SrLaAu3 in Cmcm was studied in r2SCAN, where its interband ε2 (0.5 eV) equals 41, its interband ε2 (0.75 eV) equals 37, its interband ε2 (1 eV) equals 33, its interband ε2 (1.25 eV) equals 26, its interband ε2 (1.5 eV) equals 19 and its interband ε2 (2 eV) equals 10.

L12 Al3Ho was studied in r2SCAN, where its interband ε2 (0.5 eV) equals 3.8, its interband ε2 (0.75 eV) equals 6.6, its interband ε2 (1 eV) equals 12, its interband ε2 (1.25 eV) equals 15, its interband ε2 (1.5 eV) equals 16 and its interband ε2 (2 eV) equals 34.

ZnAuY2 in #123 was studied in r2SCAN, where its interband ε2 (0.5 eV) equals 54, its interband ε2 (0.75 eV) equals 56, its interband ε2 (1 eV) equals 39, its interband ε2 (1.25 eV) equals 22, its interband ε2 (1.5 eV) equals 18 and its interband ε2 (2 eV) equals 11.

La2Ga3Al3 in Pm was studied in r2SCAN, where its interband ε2 (3 eV) equals 14 and its interband ε2 (5 eV) equals 10.

In4IrMg in #140 was studied in r2SCAN, where its interband ε2 (0.5 eV) equals 64, its interband ε2 (0.75 eV) equals 47, its interband ε2 (1 eV) equals 36, its interband ε2 (1.25 eV) equals 25, its interband ε2 (1.5 eV) equals 20 and its interband ε2 (2 eV) equals 17.

Within r2SCAN, GaIrBa in #194 is found to have an interband ε2 (0.5 eV) of 49, an interband ε2 (0.75 eV) of 40, an interband ε2 (1 eV) of 24, an interband ε2 (1.25 eV) of 15, an interband ε2 (1.5 eV) of 11 and an interband ε2 (2 eV) of 29.

Within r²SCAN+rVV10, RbTcCl6 in R-3m is found to have an interband ε2 (0.5 eV) of 3.2, an interband ε2 (0.75 eV) of 1.7, an interband ε2 (1 eV) of 1.9, an interband ε2 (1.25 eV) of 0.97, an interband ε2 (1.5 eV) of 0.97 and an interband ε2 (2 eV) of 2.2.

YbBO3H in #14 was studied in r2SCAN, where its interband ε2 (0.5 eV) equals 2.1, its interband ε2 (0.75 eV) equals 0.98, its interband ε2 (1 eV) equals 0.57, its interband ε2 (1.25 eV) equals 0.48, its interband ε2 (1.5 eV) equals 1.6 and its interband ε2 (2 eV) equals 2.0.

Ga4Eu3Ge6 in #12 was studied in r2SCAN, where its interband ε2 (3 eV) equals 26 and its interband ε2 (5 eV) equals 8.6.

Within r2SCAN, ZnAu2Cu in #123 is found to have an interband ε2 (3 eV) of 7.8 and an interband ε2 (5 eV) of 4.9.

Within r2SCAN, GaNi3 in #139 is found to have an interband ε2 (0.5 eV) of 39, an interband ε2 (0.75 eV) of 43, an interband ε2 (1 eV) of 46, an interband ε2 (1.25 eV) of 43, an interband ε2 (1.5 eV) of 32 and an interband ε2 (2 eV) of 19.

Within r2SCAN, InCuEr in #189 is found to have an interband ε2 (3 eV) of 13 and an interband ε2 (5 eV) of 6.1.